Simulation summary

Compound	Symmetry	Theory	Remark	Energy of formation [eV/atom]
monoclinic Pt$_2$SiGe$_3$	#6	DFT (r2SCAN)	-	-0.35
BaPbSe2	P63/mmc	DFT (r2SCAN)	-	-1.48
rhombohedral YAgOS	#166	GAM	-	-1.64
orthorhombic ScAl$_2$Si	#63	hybrid DFT (HSE06)	-	-0.38
monoclinic Cs$_2$ThSnS$_4$	#10	hybrid DFT (HSE06)	-	-1.47
orthorhombic Mg$_2$Cu$_3$PtZn$_6$	#44	SevenNet-l3i5 (machine-learned potential)	-	-0.24
tetragonal VTiSi	#129	mBEEF	doubtful: it includes the strain energy of another functional's geometry	-0.34
orthorhombic MgTiN$_2$	#59	PET-OMAD-S (machine-learned potential)	-	-1.19
MgMoRu2	P4/mmm	PBEsol+SOC	doubtful: it includes the strain energy of another functional's geometry	-0.02
Mg4SSeTe2	R3m	DFT (r2SCAN)	-	-1.26
monoclinic Cd$_6$SeTe$_3$S$_2$	#5	PET-MAD-S 1.6 (machine-learned potential)	-	-0.53
InGaAl2Sb4	C2/m	WC	doubtful: it includes the strain energy of another functional's geometry	0.01
tetragonal Y$_2$LaNi	#99	r2SCAN+rVV10	-	-0.07
cubic TiZrMo$_4$	#216	MACE-MPA-0 (machine-learned potential)	-	-0.06
monoclinic Ag$_2$SiS$_3$	#14	DFT (r2SCAN)	-	-0.49
Cd2Zn5O7	R3m	SCAN+rVV10	doubtful: it includes the strain energy of another functional's geometry	-1.49